First-principles data

Within BEEF-vdW on rev-vdW-DF2 geometries, an ordered monolayer of the phosphonic acid C6H7O3P (R-PO(OH)2 → RPO3H* + ½ H2, R = phenyl) on pristine (110) face of RuAl (molecular coverage 3.99 nm⁻², 2 per periodic cell) (remark: this kind of calculation missed its lab check; r2SCAN+rVV10's magnetism here may be an artefact; such changes were mostly too negative) is found to have a ΔWF upon coating of -1.58 eV.
an interface-adjacent O vacancy for o-Hf0.5Zr0.5O2(100) on a-Al2O3 (1.3 Å into the amorphous Al2O3 from interface 1, total charge 0, reaction: the O vacancy + H2 → 2 H on its cations) was studied in RPBE (remark: one path at one site in one model; the H2 is bound to the site; not checked against measurements), where its ΔE_TS vs. neutral site + H2(g) equals 2.01 eV and its final-state energy relative to the isolated neutral site and gas-phase H2 equals -0.03 eV.